First-principles data

CCSD(T)//ωB97X-D3(BJ) predicts that the gas-phase dissociative electron attachment e⁻ + AgMe → Ag⁻ + CH3 (remark: not checked against measurements) has a thermodynamic threshold (T = 0 K) of 0.57 eV. B2GP-PLYP-D3(BJ)//ωB97X-D3(BJ) gives the gas-phase dissociative ionization e⁻ + C5F10O → i-C3F7⁺ + CF3CO + 2 e⁻ (parent molecule: perfluoro(3-methyl-2-butanone)) (remark: this method's mean absolute error is over its lab check's limit) a thermodynamic threshold (T = 0 K) of 13.23 eV. r²SCAN-D4//ωB97X-D3(BJ) gives the SeH⁻ + NH2⁺ ion-pair channel of gas-phase SeH(NH2) under electron impact (remark: not checked against measurements) a thermodynamic threshold (T = 0 K) of 11.16 eV. B2GP-PLYP-D3(BJ)//ωB97X-D3(BJ) predicts that the gas-phase electron-impact dissociative ionization NH + e⁻ → N⁺ + H + 2e⁻ (remark: not checked against measurements) has a thermodynamic threshold (T = 0 K) of 17.85 eV.